Computed values

r2SCAN+rVV10 gives the reaction aniline → C6H6N* + H* (by C-H scission) on clean Ru(0001) (simulation cell cross-section 1.01 nm²) a d_TS(C–H) of the bond cleaved in the reaction of 1.64 Å and a lower limit on the imaginary-mode wavenumber at the TS of 890 cm-1. r2SCAN+rVV10 predicts that the reaction SiMe(NMe2)3 → C7H20N3Si* + H* (by C-H scission; SiMe(NMe2)3 = tris(dimethylamino)(methyl)silane) on clean Mo(110) (simulation cell cross-section 1.12 nm²) has a d_TS(C–H) of the bond cleaved in the reaction of 1.40 Å and a lower limit on the imaginary-mode wavenumber at the TS of 997 cm-1. r2SCAN+rVV10 gives the reaction Hf(NMe2)4 → C8H23HfN4* + H* (by C-H scission, on the surface's metal atoms; Hf(NMe2)4 = tetrakis(dimethylamido)hafnium) on (2×1) oxygen-covered W(110) surface (½ ML in threefold sites) (simulation cell cross-section 1.13 nm²) a d_TS(C–H) of the bond cleaved in the reaction of 1.38 Å and a lower limit on the imaginary-mode wavenumber at the TS of 363 cm-1. r2SCAN+rVV10 gives the reaction CH3* + H* → CH4(g) (recombinative desorption) at two neighbouring top atoms (Ga-CH3 and Ga-H) on H-terminated GaN(0001) apart from the reaction site (H coverage of 3/4 monolayer, surface supercell of 1.05 nm²) a d(C–H) at the TS (bond formed) of 1.35 Å, a d(Ga–C) at the TS (bond cleaved) of 2.19 Å, a d(Ga–H) at the TS (bond cleaved) of 1.97 Å and a lower bound on ν‡ (imaginary mode, absolute value) of 1059 cm-1. r2SCAN+rVV10 gives the reaction MoCp2H2 → C10H11Mo* + H* (by C-H scission; MoCp2H2 = bis(cyclopentadienyl)dihydridomolybdenum) on bare Pt(111) (1.07 nm² cell) (remark: its electronic state is in doubt) a d_TS(C–H) of the bond cleaved in the reaction of 1.13 Å and a lower limit on the imaginary-mode wavenumber at the TS of 49 cm-1. r2SCAN+rVV10 predicts that the reaction Mg(C5H5)2(g) + H* → MgC5H5* + C5H6(g) (exchange with a surface group; the molecule's C atom bonds to the surface group's H atom, and the rest of the molecule stays on the surface) at a surface P atom on H-terminated GaP(001)-(2×2) (1 H/dimer, cell area 1.18 nm²) has a d(C–H) at the TS (bond formed) of 1.39 Å, a TS bond length r(Mg–C), shortest of 5 bonds broken in the reaction of 2.34 Å, a length of the longest of 5 scissile Mg–C bonds in the TS geometry of 2.88 Å, a d(P–H) at the TS (bond cleaved) of 1.80 Å and a lower bound on ν‡ (imaginary mode, absolute value) of 893 cm-1. r2SCAN+rVV10 predicts that the reaction PhNMe2 → C8H10N* + H* (by C-H scission, on the surface's metal atoms; PhNMe2 = N,N-dimethylaniline) on pristine TiN(100) (simulation cell cross-section 1.16 nm²) has a d_TS(C–H) of the bond cleaved in the reaction of 1.64 Å, a lower limit on the imaginary-mode wavenumber at the TS of 782 cm-1 and a zero-point energy correction to the transition-state energy relative to the separated reactants of -0.15 eV. r2SCAN+rVV10 predicts that the reaction MoCp2H2 → C10H11Mo* + H* (by C-H scission; MoCp2H2 = bis(cyclopentadienyl)dihydridomolybdenum) on clean Co(0001) (simulation cell cross-section 0.84 nm²) has a d_TS(C–H) of the bond cleaved in the reaction of 1.58 Å and a lower limit on the imaginary-mode wavenumber at the TS of 888 cm-1. r2SCAN+rVV10 gives the reaction Hf(NEtMe)4 → C12H31HfN4* + H* (by C-H scission; Hf(NEtMe)4 = tetrakis(ethylmethylamido)hafnium) on clean Cu(100) (simulation cell cross-section 1.01 nm²) (remark: crowded by its periodic images) a d_TS(C–H) of the bond cleaved in the reaction of 1.84 Å and a lower limit on the imaginary-mode wavenumber at the TS of 538 cm-1. r2SCAN+rVV10 gives the reaction aniline → C6H6N* + H* (by C-H scission) on clean (001) surface of C54-TiSi2 (simulation cell cross-section 1.57 nm²) (remark: the slab has a lower form) a d_TS(C–H) of the bond cleaved in the reaction of 1.54 Å and a lower limit on the imaginary-mode wavenumber at the TS of 1243 cm-1. r2SCAN+rVV10 predicts that the reaction CH3(g) + H* → CH4(g) (abstraction by a radical) at a surface Si atom at a step's edge on H-covered 4H-SiC(000-1) with bilayer steps (2.62 nm² cell) has a d(C–H) at the TS (bond formed) of 1.65 Å, a d(Si–H) at the TS (bond cleaved) of 1.62 Å and a lower bound on ν‡ (imaginary mode, absolute value) of 818 cm-1. r2SCAN+rVV10 predicts that the reaction CH3* + H* → CH4(g) (recombinative desorption) at two neighbouring top atoms (Si-CH3 and Si-H) on silicon (111) passivated with hydrogen except at the sites involved (slab area 1.15 nm² per cell) has a TS bond length of the new C-H bond of 1.34 Å, a TS bond length of the scissile Si-C bond of 2.14 Å, a TS bond length of the scissile Si-H bond of 2.02 Å and an imaginary wavenumber of the transition state (lower limit) of 1170 cm-1. r2SCAN+rVV10 predicts that the reaction CH3* + H* → CH4(g) (recombinative desorption) at two neighbouring rebonded atoms at a step's foot (Ge-CH3 and Ge-H) on stepped silicon (001)-(2×1) surface, rebonded SB edge structure, all other surface sites capped by H (periodic surface cell, 4.73 nm²) has a d(C–H) at the TS (bond formed) of 1.42 Å, a d(Ge–C) at the TS (bond cleaved) of 2.25 Å, a d(Ge–H) at the TS (bond cleaved) of 1.91 Å and a lower bound on ν‡ (imaginary mode, absolute value) of 1269 cm-1.